* amorphous InGaZnO4, Zn atom (neighbours O at 1.90, 1.97 and 2.03 Å; H at 1.78 Å; nearest metal Zn at 3.01 Å; 1.78 Å from the defect) at an O vacancy holding two H (charge +2; as one H on metal and a hydroxyl; the missing O was bonded to 3 In and 1 Zn; nearest metals In at 1.8 Å, Zn at 2.0 Å, In at 2.4 Å, In at 2.6 Å and Ga at 3.5 Å): HSE06 on r2SCAN geometries (remark: such values missed their lab check; a learned potential made the glass; includes a lasting rearrangement of the glass) ⁶⁷Zn quadrupolar coupling constant C_Q -27.1 MHz, EFG tensor asymmetry 0.60